First-principles data

| Formula | Method | Interface energy [J/m²] |
|---|---|---|
| Bi/AlGaAs2(110) | r2SCAN | 0.626 |
| BaSi6/SiGe(110) | r2SCAN | 0.282 |
| LaSi/AlSb(110) | r2SCAN | -0.130 |
| Ag on GaSb(110) | r2SCAN | 0.643 |
| Be/GaP(001) | r2SCAN | 1.60 |
| Ag/ZnS(110) | r2SCAN | 1.04 |
| Er/AlP(001) | r2SCAN | -1.59 |
| Pt on InAs(001) | r2SCAN | 0.0331 |
| Ho/InGaP2(001) | r2SCAN | -3.76 |
| Sc3Si5/AlGaSb2(110) | r2SCAN | 0.503 |
| Ta on AlSb(001) | r2SCAN | 0.935 |
| TiN/AlSb(110) | r2SCAN | 1.74 |
| Lu/AlP(110) | r2SCAN | -1.59 |
| Sn/InP(110) | r2SCAN | 0.441 |
| HfGe2 on AlAs(110) | r2SCAN | 0.853 |
| CoSi/InAlAs2(110) | r2SCAN | 1.65 |
| LaGe/Si(001) | r2SCAN | 0.280 |
| WSi2/BAs(001) | r2SCAN | 1.45 |
| PdIn/BeTe(001) | r2SCAN | 0.818 |
| Au/GaSb(001) | r2SCAN | 0.365 |
| AuGa2/Ga2AsP(001) | r2SCAN | 0.728 |
| VSi2/GaP(001) | r2SCAN | 1.69 |
| Ni3Ge/Ge(001) | r2SCAN | 0.977 |
| RuO2/AlGaAs2(110) | r2SCAN | -4.38 |